Computed values

r2SCAN+rVV10 predicts that RuCd2H6 [R-3] has an average volume per atom of 9 Å^3/atom.
DFT (r2SCAN) predicts that LiSi8 [Pmm2] has an average volume per atom of 18 Å^3/atom.
DFT (r2SCAN) predicts that PbBiO2Br [I4mm] has an average volume per atom of 21 Å^3/atom.
DFT (r2SCAN) predicts that CeRu4P12 [Im-3] has an average volume per atom of 15 Å^3/atom.